We ran PBEsol on a (112̄0)-oriented surface of wurtzite HgSe in P6₃mc, no. 186 (thickness t = 8.7 Å) and found that its ionization potential is 5.4 eV. Experimentally, HgSe (F-43m) has an ionisation energy of 5.8 eV (photoelectric threshold).
We ran rev-vdW-DF2 on the (11-20) surface of HfTiSi2C4 in P3m1 (8.1 Å film) and found that its ionization potential is 4.1 eV.
When a (110)-oriented surface of cubic BP (thickness t = 9.6 Å) is calculated with SCAN, the ionization potential is 5.8 eV.
We ran r2SCAN+rVV10 on a freestanding sheet of Al1 Br3 in C2/m, no. 12 (1L) and found that its ionization potential is 7.4 eV.
When a (110)-oriented surface of cubic SbNa₃ (thickness t = 10.7 Å) is calculated with AM05, the ionization potential is 2.7 eV. In the lab, SbNa3 (P63/mmc) shows an ionisation energy of 3.1 eV (film, photoelectric threshold energy, photoemission threshold).
We ran HSE06@PBE on a freestanding sheet of monoclinic InSe (2-layer stack) and found that its ionization potential is 5.8 eV.
We ran revPBE on a (100)-oriented surface of stishovite (SiO₂) (thickness t = 6.3 Å) and found that its ionization potential is 8.4 eV. Experiment gives SiO2 (amorphous) an ionisation energy of 9.4 eV.
When a (101)-oriented surface of tetragonal TlInSe₂ in I4/mcm, no. 140 (thickness t = 10.4 Å) is calculated with r2SCAN, the ionization potential is 5.0 eV.
We ran r2SCAN+rVV10 on a freestanding sheet of ordered In₀.₂₅Ga₀.₇₅Se in Cm, no. 8 (1L) (remark: doubtful) and found that its ionization potential is 6.1 eV.
We ran r2SCAN on a (112̄0)-oriented surface of ordered PbS₀.₅Se₀.₅ in R3̄m, no. 166 (thickness t = 4.2 Å) and found that its ionization potential is 5.0 eV.
We ran HSE03 on a freestanding sheet of Ga1 S1 (biaxial strain ε∥ = +1.2%) and found that its ionization potential is 6.6 eV.
We ran PBE on a (010)-oriented surface of Al1 As3 Ga1 In3 N2 in Cm, no. 8 (thickness t = 7.8 Å) and found that its ionization potential is 5.0 eV.